Computed values

When potassium calcium neptunium oxide (K4CaNp3O12) (space group Im-3m) is calculated with r2SCAN meta-GGA, the m*_DOS (electrons) is 5.3 m_e, the conduction-band effective DOS at 300 K is 3.1e+20 cm⁻³, the ΔE to next CB (same spin) is 0.00 eV, the hole density-of-states effective mass is 50 m_e, the effective density of states at the valence band edge at 300 K is 8.8e+21 cm⁻³ and the spacing between the uppermost valence band and the next one of like spin is 0.00 eV.

We ran r2SCAN+U on BiFeO6Sb (space group P-3) and found that its Weiss temperature is -101 K.

When the Hf-W-Au compound Hf2WAu (space group P4/mmm) is calculated with r2SCAN meta-GGA, the minimum Hf–W interatomic distance is 2.85 Å and the minimum Hf–Au interatomic distance is 2.96 Å.

When C2GaNNb4 (space group P-6m2) is calculated with r2SCAN meta-GGA, the worst-axis resistivity scaling figure of merit ρ0 × λ is 22.9 ×10⁻¹⁶ Ω m².

We ran r2SCAN meta-GGA on the Y-Ga-Bi compound Y10Ga3Bi3 (space group P-62m) and found that its minimum Y–Ga interatomic distance is 3.03 Å, its minimum Y–Bi interatomic distance is 3.06 Å and its smallest yttrium–yttrium separation d_min is 3.11 Å.

We ran r2SCAN meta-GGA on O-AlNbTi2 and found that its interband ε2 at 3 eV is 20 and its interband ε2 at 5 eV is 7.3.

We ran HSE06 hybrid DFT on O14Rb2Te2U3 (space group P-1) and found that its calculated band gap is 3.90 eV.

When the Sc-Ru-In compound Sc3Ru4In (space group R-3m) is calculated with r2SCAN meta-GGA, the E_f is -0.45 eV/atom.

When silver indium oxide (AgIn5O8) (space group F-43m) is calculated with HSE06 hybrid DFT, the calculated direct gap Eg^dir is 0.30 eV, the bandgap calculated with spin–orbit coupling (SOC) is 0.19 eV and the calculated direct gap Eg,dir with spin-orbit coupling included is 0.19 eV.

We ran r2SCAN meta-GGA on yttrium zinc germanide (Y3Zn3Ge) (space group Imm2) and found that its Y 4d contribution to N(EF) in states per eV per Y atom is 1.06, its Zn 3d contribution to N(EF) in states per eV per Zn atom is 0.014, its Ge 4s contribution to N(EF) in states per eV per Ge atom is 0.010 and its Ge 4p contribution to N(EF) in states per eV per Ge atom is 0.14.

We ran r2SCAN meta-GGA on niobium vanadium carbide (Nb2VC2) (space group C2/m) and found that its ε1 at 633 nm is 3.5 and its Im(ε) at 633 nm is 20.

When the Pd-Ag compound Pd2Ag5 (space group C2/c) is calculated with r2SCAN meta-GGA, the Pd 4d contribution to N(EF) in states per eV per Pd atom is 0.27 and the Ag 4d contribution to N(EF) in states per eV per Ag atom is 0.042.